First-principles data

| Compound | Symmetry | Functional | Result |
|---|---|---|---|
| rhombohedral Tc₃Sc₃Pa | R3m | DFT-r2SCAN | Tc 4d electron count per atom (filled states) 6.3; Tc 4d-band center vs. EF (occupied states) -1.91 eV |
| orthorhombic ZnBaCl₄ | Pbcn | r²SCAN+rVV10 | Ba 5p electron count per atom (filled states) 6.0; band center ε_5p − E_VBM of occupied Ba states -10.59 eV; Zn 3d electron count per atom (filled states) 10; band center ε_3d − E_VBM of occupied Zn states -4.81 eV; Cl 3p electron count per atom (filled states) 5.7; band center ε_3p − E_VBM of occupied Cl states -1.29 eV |
| triclinic SrNa₃B₅O₁₀ | P1̄ | DFT-r2SCAN | B 2p electron count per atom (filled states) 1.1; band center ε_2p − E_VBM of occupied B states -4.74 eV; O 2p electron count per atom (filled states) 5.0; band center ε_2p − E_VBM of occupied O states -2.65 eV |
| orthorhombic Ga₄In₂Ba | Immm | DFT-r2SCAN | Ba 5p electron count per atom (filled states) 5.9; Ba 5p-band center vs. EF (occupied states) -13.70 eV; In 5s electron count per atom (filled states) 1.1; In 5s-band center vs. EF (occupied states) -5.29 eV; In 5p electron count per atom (filled states) 1.8; In 5p-band center vs. EF (occupied states) -3.24 eV |